First-principles data

formula; symmetry; method; bulk elastic modulus [GPa]
GaIn4Sb5; R-3m, no. 166; PET-MAD-S 1.6 (machine-learned potential); 52